m-HfO2 (-111) slab in vacuum (P21/c, 6 cation layers), Mg-doped in the top cation layer, 1 Mg on Hf sites and 1 oxygen vacancy per 44 Å², unpassivated / LDA on r2SCAN+rVV10 geometries (remark: the same calculation in r2SCAN+rVV10 missed its lab check) / segregation energy from the film's middle (negative if favorable): -1.871 eV per Mg